4H-SiC, Mg-Mg pair (Mg_Si–Mg_Si), hexagonal and quasi-cubic Si sites, net spin 2 μB at charge 0 and 3 μB at charge -1, metastable configuration at charge -1; DFT (r2SCAN) (remark: the spin is unsure; may be a broken-symmetry spin state; such energies were too low in their lab check); vertical emission energy if radiative (electron capture at charge 0): 1.99 eV; vertical photoionization energy (electron release from charge -1): 2.41 eV; vertical emission energy if radiative (hole capture at charge -1): 0.20 eV; vertical photoionization energy (hole release from charge 0): 0.62 eV
monoclinic HfO2 in P21/c, In-H pair (In_Hf–H_i), total magnetization (μB): 0 for q = 0, 1 for q = -1; DFT (r2SCAN) (remark: one charge is never the lowest (negative U); one charge would lose its carrier to a band; the host also self-traps holes; such energies were too low in their lab check); vertical emission energy if radiative (hole capture at charge -1): 3.92 eV
cuprite Cu2O, N incorporated on the O sublattice (N_O), total magnetization (μB): 1 for q = 0, 0 for q = -1; DFT (r2SCAN) (remark: such energies were too low in their lab check); vertical emission energy if radiative (electron capture at charge 0): 0.46 eV; vertical photoionization energy (electron release from charge -1): 0.56 eV; vertical emission energy if radiative (hole capture at charge -1): 0.24 eV; vertical photoionization energy (hole release from charge 0): 0.33 eV
Ge, P-P pair (P_Ge–P_Ge), total magnetization (μB): 1 for q = +1, 0 for q = 0; DD-r2SCAN (remark: the pair isn't bound at some charges; such values missed their lab check); vertical emission energy if radiative (electron capture at charge +1): 0.22 eV; vertical photoionization energy (electron release from charge 0): 0.52 eV; vertical emission energy if radiative (hole capture at charge 0): 0.18 eV; vertical photoionization energy (hole release from charge +1): 0.48 eV
ZnTe, Cu incorporated on the Zn sublattice (Cu_Zn), total magnetization (μB): 1 for q = 0, 0 for q = -1; DD-r2SCAN (remark: such values missed their lab check); vertical emission energy if radiative (electron capture at charge 0): 2.05 eV; vertical photoionization energy (electron release from charge -1): 2.23 eV; vertical emission energy if radiative (hole capture at charge -1): 0.26 eV; vertical photoionization energy (hole release from charge 0): 0.44 eV
wurtzite ZnO in P63mc, Sb on Zn's site, net spin 1 μB at charge +2 and 0 μB at charge +1; HISS (remark: one charge is never the lowest (negative U); such values missed their lab check); vertical emission energy if radiative (electron capture at charge +2): 0.56 eV; vertical photoionization energy (electron release from charge +1): 2.56 eV; vertical emission energy if radiative (hole capture at charge +1): 0.90 eV; vertical photoionization energy (hole release from charge +2): 2.91 eV
β-Ga2O3, Os incorporated on the Ga sublattice (Os_Ga), Ga site with 6 O ligands, mean bond length 2.00 Å, net spin moment 2 μB when the charge is +1 and 1 μB when it is 0; HISS (remark: the host also self-traps holes; such values missed their lab check); vertical emission energy if radiative (hole capture at charge 0): 3.05 eV; vertical photoionization energy (hole release from charge +1): 4.83 eV
AlN, Hf-vacancy pair (Hf_Al–V_N), total magnetization (μB): 0 for q = +2, 1 for q = +1; DD-r2SCAN (remark: the pair isn't bound at some charges; such values missed their lab check); vertical emission energy if radiative (electron capture at charge +2): 2.59 eV; vertical photoionization energy (electron release from charge +1): 4.11 eV; vertical emission energy if radiative (hole capture at charge +1): 2.54 eV; vertical photoionization energy (hole release from charge +2): 4.06 eV